crystal & system & theory & remark & square-wire resistivity at 295 K and 5 nm linewidth [micro-ohm cm] & square-wire resistivity at 295 K and 10 nm linewidth [micro-ohm cm] & square-wire resistivity at 295 K and 20 nm linewidth [micro-ohm cm] & square-wire resistivity at 295 K and 50 nm linewidth [micro-ohm cm] \\
\hline
MoB-type WB & averaged over orientations, single crystal with fully diffuse surfaces & RPBE + a Boltzmann size-effect model & not checked against measurements; its bulk resistivity comes from a calculation that missed its lab check & 39.2 & 28.0 & 22.4 & 19.3 \\